DFT results

[DFT-HSE06] Fe6Ga in R-3m, (0001) surface plane, 11.4 Å film: density of states within about 0.2 eV of the Fermi level = 0.293 states/eV per atom, spin polarisation near the Fermi level = -19.66 %, largest spin moment on one atom = 3.377 μB
[N12] MgCo4Sn6 in I-42m, (001) surface plane, 14.0 Å film: density of states within about 0.2 eV of the Fermi level = 0.574 states/eV per atom
[WC] RhCo4Pt3 in C2/m, (010) surface plane, 6.6 Å film: density of states within about 0.2 eV of the Fermi level = 1.321 states/eV per atom, spin polarisation near the Fermi level = -50.79 %, largest spin moment on one atom = 2.105 μB
[DFT-PBEsol] Ti3Nb3GeSi2, slab cut parallel to the (10-10) plane, about 12 Å thick (on the ordered crystal's own axes), with Pt for the outermost Si: density of states within about 0.2 eV of the Fermi level = 0.888 states/eV per atom